DFT results

Q: What does r²SCAN+SOC give for W2Nb3 (space group I4/mmm, #139)?
A: The volume is 17.0 Å³/atom.

Q: What does optB88-vdW give for Mg2Zn2SSe3 (space group R3m) (on the lattice of Cd2Zn2SSe3)?
A: The reciprocal of the direction-averaged inverse hole effective mass is 0.404 m_0.

Task: estimate the HSE result for ordered Sn0.5Si0.5O2 (space group R3m, #160) (remark: doubtful: the cells may differ in a second way, such as a distortion that only some of them made, so their differences needn't come from the stated change).
Answer: volume 19.3 Å³/atom

Q: What does r²SCAN+D3(BJ) give for Zr2TiS5Se (space group Cm, #8)?
A: The volume is 22.0 Å³/atom.

Q: What does DFT-LDA give for CSe2 (space group P42/mnm, #136) (at 1 GPa)?
A: The volume is 24.1 Å³/atom.

Task: estimate the MS-PBEl result for PtMo2Se2Te4 (space group P-6m2) (-1% biaxial strain in the (0001) plane).
Answer: D(E) averaged from about 0.2 eV below to about 0.2 eV above EF 0.357 states/eV per atom

Task: estimate the TPSSh result for AuAgRb2H6 (space group I4/mmm, #139).
Answer: volume 16.6 Å³/atom

Task: estimate the HSE result for CuMoZr6 (space group Pmmm, #47).
Answer: D(E) averaged from about 0.2 eV below to about 0.2 eV above EF 0.857 states/eV per atom

Q: What does r²SCAN give for layered LiNiO2 (space group R-3m) (at 4 GPa)?
A: The D(E) averaged from about 0.2 eV below to about 0.2 eV above EF is 0.533 states/eV per atom, the Fermi-surface average of vF is 1.827 10⁵ m/s, the spin polarization P close to the Fermi level is 100 % and the largest local magnetic moment (spin contribution) is 0.933 μB.

Task: estimate the TASK result for CuAlTe2 (space group Pm).
Answer: reciprocal of the direction-averaged inverse hole effective mass 0.389 m_0

Task: estimate the GGA-PBEsol result for Ce2NOCl (space group P3m1, #156) (remark: without LO-TO splitting).
Answer: maximum zone-center phonon frequency (no LO-TO splitting) 429 cm-1

Experimentally, SiO2 (amorphous) has an electron mass of 0.5 m_e (film, tunnelling effective mass, thermally grown thin oxide, Fowler-Nordheim tunnelling).
Q: What does GGA-PBEsol give for orthorhombic tridymite (SiO2) (space group C2221, #20) (+1% uniaxial strain along [100])?
A: The electron effective mass is 0.56 m_0.

Q: What does r²SCAN give for IrCu2Mn3Si6 (space group C2/m, #12)?
A: The elastic-constant Debye temperature TD is 417.2 K.

Q: What does GGA-PBEsol give for Mo2Ta2CN3 (space group P3m1, #156) (+1% uniaxial strain along [0001])?
A: The volume is 10.4 Å³/atom.

Q: What does r²SCAN give for Tl2PdF5 (space group P4/mmm, #123)?
A: The computed bandgap energy is 0.00 eV.

Task: estimate the r²SCAN-L result for AlNb3 (space group P4/mmm, #123) (remark: doubtful).
Answer: Fermi-surface average of vF 3.314 10⁵ m/s

Q: What does GGA-PBEsol give for RhAuSe2 (space group P63/mmc, #194)?
A: The formation enthalpy is -0.24 eV/atom.

Task: estimate the r²SCAN+rVV10 result for Re4S2Te3Se3 (space group Pm, #6).
Answer: volume 21.5 Å³/atom

Q: What does r²SCAN give for Ni4RhSc5 (space group P4/mmm, #123)?
A: The volume is 15.8 Å³/atom.

Task: estimate the GGA-PBEsol result for LaMnIrP2 (space group F222).
Answer: formation enthalpy -1.04 eV/atom

Task: estimate the GGA-PBEsol result for Ru2MoZr3Si3 (space group Amm2, #38) (-1% uniaxial strain along [001]) (remark: doubtful: the average over energy may be far from the value at the Fermi level itself, and can even change the other way).
Answer: D(E) averaged from about 0.2 eV below to about 0.2 eV above EF 0.361 states/eV per atom

Task: estimate the PBEsol+D3(BJ) result for GaInCuAgSe4 (space group I-4, #82) (+1% biaxial strain in the (100) plane).
Answer: computed bandgap energy 0.00 eV

Q: What does r²SCAN+D3(BJ)-ATM give for HfHgN2 (space group P3m1, #156) (remark: doubtful)?
A: The direction-averaged optical dielectric constant is 10.91 and the polarization-averaged long-wavelength refractive index is 3.304.

Task: estimate the EAM (force field) result for Co16NiFe (space group C2/m, #12).
Answer: arithmetic mean of the Voigt and Reuss shear moduli 59.97 GPa, isotropic Young's modulus in the Voigt–Reuss–Hill (VRH) scheme 161.4 GPa, Hill-averaged Poisson ratio 0.346, polycrystalline longitudinal elastic wave velocity vl 5.394 km s⁻¹, polycrystalline transverse sound velocity 2.620 km s⁻¹ and elastic-constant Debye temperature TD 392.1 K

Q: What does GGA-PBEsol give for GaFe2Ti (space group Fm-3m, #225) (+1.5% biaxial strain in the (001) plane) (remark: doubtful: the cells may differ in a second way, such as a distortion that only some of them made, so their differences needn't come from the stated change)?
A: The D(E) averaged from about 0.2 eV below to about 0.2 eV above EF is 0.860 states/eV per atom.

Experiment gives ZrSi (FeB type, Pnma) a formation enthalpy of -37 kcal/mol, or -0.802 eV/atom (298 K).
Q: What does DFT-LDA give for CrB-type ZrSi (remark: doubtful: it includes the strain energy of another functional's geometry)?
A: The formation enthalpy is -1.02 eV/atom.

Task: estimate the PET-OMAD-S (machine-learned potential) result for BiLuY (space group P4/nmm, #129) (remark: without LO-TO splitting).
Answer: maximum zone-center phonon frequency (no LO-TO splitting) 142 cm-1

Q: What does HSE give for GaMoTi4 (space group P4/mcc, #124)?
A: The volume is 16.8 Å³/atom.

Q: What does r²SCAN give for GaRu3C (space group Pm-3m, #221)?
A: The density ρ is 10.02 g/cm3, the average nearest-neighbour interatomic distance is 2.163 Å, the unit-cell edge length a is 3.996 Å and the mean distance between the ruthenium site and the 2 closest atoms is 1.998 Å.

Task: estimate the r²SCAN result for AuMgBa (space group P-62m, #189) (+3% uniaxial strain along [11-20]).
Answer: unit-cell edge length a 8.250 Å, c lattice constant 4.407 Å, density ρ 6.713 g/cm3, average nearest-neighbour interatomic distance 3.044 Å, min. Mg–1NN distance 2.815 Å and first-shell Mg bond distance (max.) 3.654 Å

Task: estimate the GGA-PBEsol result for BeAs2 (space group C2/c) (at 8 GPa).
Answer: volume 17.2 Å³/atom

Q: What does HSEsol give for AlInO3 (space group R3c, #161)?
A: The computed direct band gap is 4.032 eV.